Calculated properties

According to r2SCAN meta-GGA, Ir3Al [I4/mcm, No. 140] (+2% biaxial strain in the (001) plane) has an electronic DOS in a window of about ±0.2 eV centered on the Fermi energy of 0.756 states/eV per atom, a strain energy per atom of 14.82 meV atom⁻¹ and an average in-plane normal stress (+ tensile, − compressive) of 7.693 GPa.
At the HSE06 hybrid DFT level, TaSiC2 [P-4m2, No. 115] shows an electronic DOS in a window of about ±0.2 eV centered on the Fermi energy of 0.389 states/eV per atom and a Fermi-surface average of v_F of 4.955 10⁵ m/s.
According to PBEsol+D3(BJ), Au2PbSb [P4/mmm] (on the lattice of Au2SnSb) has an electronic DOS in a window of about ±0.2 eV centered on the Fermi energy of 0.413 states/eV per atom and a Fermi-surface average of v_F of 11.79 10⁵ m/s.
According to LAK, MgScPt4Ga2 [Amm2, No. 38] (on the lattice of MgScPt4Si2) has an electronic DOS in a window of about ±0.2 eV centered on the Fermi energy of 0.300 states/eV per atom.
According to r2SCAN meta-GGA, MgScBi [P4/nmm, No. 129] has an electronic DOS in a window of about ±0.2 eV centered on the Fermi energy of 0.734 states/eV per atom, a G_H of 25.30 GPa, an E_Hill of 64.15 GPa, a C11 of 77.38 GPa, a C12 of 7.06 GPa and a C13 of 42.19 GPa.
At the r2SCAN meta-GGA level, Ta3NiGe2Si2 [Pmm2, No. 25] shows an electronic DOS in a window of about ±0.2 eV centered on the Fermi energy of 0.349 states/eV per atom.
At the DFT-LDA level, Pt3Si [Pm-3m, No. 221] shows an electronic DOS in a window of about ±0.2 eV centered on the Fermi energy of 0.369 states/eV per atom and a Fermi-surface average of v_F of 3.255 10⁵ m/s.
At the DFT-LDA level, Ti6CoNi [P-6m2] shows an electronic DOS in a window of about ±0.2 eV centered on the Fermi energy of 1.451 states/eV per atom.